According to PBEsol, Ti3Rh2NiGa2Al in Amm2 has a density of electronic states g(E) within roughly 0.2 eV on either side of the Fermi level of 0.456 states/eV per atom.
According to HSE06, Cu3Ti2 in No. 129 (under biaxial strain of +1.2% in the (001) plane) has a density of electronic states g(E) within roughly 0.2 eV on either side of the Fermi level of 0.296 states/eV per atom, a spin polarization near EF of -2.52 %, a highest spin moment of any atom of 0.459 μ_B, a strain energy of 2.725 meV per atom and a mean in-plane stress σ∥ (positive = tensile) of 2.552 GPa.
According to HSE06+D3(BJ), Nb2PdS6 in No. 12 (-2% strain applied along the [010] axis) has a density of electronic states g(E) within roughly 0.2 eV on either side of the Fermi level of 0.116 states/eV per atom.
At the r²SCAN level, Pd5MnAl4 in No. 123 (remark: not the ground state; doubtful) shows a density of electronic states g(E) within roughly 0.2 eV on either side of the Fermi level of 0.357 states/eV per atom.
According to HSE12, AlCuY2 in No. 123 has a density of electronic states g(E) within roughly 0.2 eV on either side of the Fermi level of 0.419 states/eV per atom and an average Fermi velocity of 5.844 10⁵ m/s.
At the PBEsol level, PdTiSi2 in No. 123 (under biaxial strain of +2% in the (001) plane) shows a density of electronic states g(E) within roughly 0.2 eV on either side of the Fermi level of 0.486 states/eV per atom, a strain energy of 6.829 meV per atom and a mean in-plane stress σ∥ (positive = tensile) of 3.639 GPa.
According to HSEsol, Mn2CoFe3 in No. 12 (under biaxial strain of -0.8% in the (001) plane) has a density of electronic states g(E) within roughly 0.2 eV on either side of the Fermi level of 0.400 states/eV per atom, a spin polarization near EF of -49.98 % and a highest spin moment of any atom of 3.495 μ_B.
According to HSE12+SOC, Ti5Ir in C2/m has a density of electronic states g(E) within roughly 0.2 eV on either side of the Fermi level of 0.819 states/eV per atom.
At the LDA level, Al3CoRu2 in No. 65 shows a density of electronic states g(E) within roughly 0.2 eV on either side of the Fermi level of 0.766 states/eV per atom.
According to r²SCAN, La3Co2NiSn3 in P-62m has a density of electronic states g(E) within roughly 0.2 eV on either side of the Fermi level of 0.643 states/eV per atom, a G_VRH of 41.86 GPa, a VRH Young's modulus of 108.4 GPa, an elastic modulus C11 of 133.1 GPa, an elastic modulus C12 of 57.12 GPa and an elastic modulus C13 of 67.85 GPa.
At the LDA level, V2S3Se in No. 156 (cell parameters taken from Cr2S3Se) shows a density of electronic states g(E) within roughly 0.2 eV on either side of the Fermi level of 0.975 states/eV per atom and a highest spin moment of any atom of 0.000 μ_B.
According to LDA, CdHg2La in No. 225 (remark: doubtful) has a density of electronic states g(E) within roughly 0.2 eV on either side of the Fermi level of 0.361 states/eV per atom and an average Fermi velocity of 9.950 10⁵ m/s.